MgNiH3 (space group Pm-3m, #221); DFT-r2SCAN; density of states within about 0.4 eV of the Fermi level 0.120 states/eV per atom
Nb5WCN5 (space group Cm, #8), neutral V_N defect (site 3 of 5), 36-atom simulation cell; TASK; density of states within about 0.4 eV of the Fermi level 0.212 states/eV per atom
ordered PtSe1.5Te0.5 (space group Pm, #6), neutral V_Pt defect (next to 4 Se and 2 Te), 24-atom simulation cell; DFT (LDA) (remark: doubtful: the cell, or its vacuum, may be too small for this result); density of states within about 0.4 eV of the Fermi level 0.369 states/eV per atom
AuIn2 (space group Fm-3m, #225), W_Au defect, 1 in every 8 substituted; DFT-PBEsol; density of states within about 0.4 eV of the Fermi level 0.391 states/eV per atom
PdAl2 (space group Pnma), Ag substituting for Pd, 1 in 8; optB88-vdW; density of states within about 0.4 eV of the Fermi level 0.246 states/eV per atom
PtNb2S4Se2 (space group C2/m, #12), neutral V_Nb defect, 27-atom simulation cell; r2SCAN+rVV10; density of states within about 0.4 eV of the Fermi level 0.228 states/eV per atom
Nb2Co3Cu (space group R-3m, #166), neutral V_Cu defect, 24-atom simulation cell; DFT-PBEsol; density of states within about 0.4 eV of the Fermi level 1.450 states/eV per atom; spin polarisation near the Fermi level -7.35 %; net spin moment of the cell 2.981 μB; largest spin moment on one atom 0.556 μB
ZrCuGa (space group P-6m2), neutral Zr vacancy (site 1 of 2), 36-atom cell; DFT-HSE06; density of states within about 0.4 eV of the Fermi level 0.406 states/eV per atom
Cu3Ag2Zn (space group Cmmm, #65); rMS-RPBEl; density of states within about 0.4 eV of the Fermi level 0.283 states/eV per atom
TiTe (space group P4/nmm, #129), neutral C_i defect, 32-atom simulation cell; HSE12s; density of states within about 0.4 eV of the Fermi level 0.504 states/eV per atom
Ba4Zn3 (space group R-3m), neutral Ba vacancy (7-fold site), 28-atom cell; HISS; density of states within about 0.4 eV of the Fermi level 0.891 states/eV per atom
TiCr3C2Si2 (space group P3m1, #156), N_C defect (next to 3 Cr and 3 Ti), 1 in every 8 substituted; DFT-PBEsol; density of states within about 0.4 eV of the Fermi level 0.784 states/eV per atom; spin polarisation near the Fermi level 4.30 %; net spin moment of the cell 3.338 μB; largest spin moment on one atom 0.529 μB
Nb2Mo3N5 (space group P-6m2, #187), S_N defect (site 3 of 3), 1 in every 20 substituted; DFT-PBEsol; density of states within about 0.4 eV of the Fermi level 0.413 states/eV per atom
Fe3Pt5 (space group P2/m, #10), Ir_Pt defect (site 4 of 4), 1 in every 20 substituted; DFT-PBEsol; density of states within about 0.4 eV of the Fermi level 0.896 states/eV per atom; spin polarisation near the Fermi level -3.21 %; net spin moment of the cell 0.325 μB; largest spin moment on one atom 3.097 μB
CrRh5 (space group Amm2, #38); GAM; density of states within about 0.4 eV of the Fermi level 1.294 states/eV per atom
FeCo3Ga4 (space group P4/mmm); DFT-r2SCAN (remark: doubtful); density of states within about 0.4 eV of the Fermi level 0.479 states/eV per atom; spin polarisation near the Fermi level -15.31 %; largest spin moment on one atom 2.666 μB